| Crystal | Symmetry | Functional | Remark | Result |
|---|---|---|---|---|
| tetragonal Al3Os2 | I4/mmm, tetragonal | PBEsol + non-self-consistent spin-orbit coupling on rescaled r²SCAN geometries | not checked against measurements | bulk ballistic G/A along [100] (T = 300 K) 0.565 ×10¹⁵ S/m² |
| cubic osmium monosilicide | Pm-3m, cubic | PBEsol on rescaled r²SCAN geometries | not checked against measurements | bulk ballistic G/A along [1-10] (T = 300 K) 0.470 ×10¹⁵ S/m² |
| hexagonal titanium | P6_3/mmc, hexagonal | PBEsol on rescaled r²SCAN geometries | not checked against measurements | bulk ballistic G/A along [10-10] (T = 300 K) 0.630 ×10¹⁵ S/m² |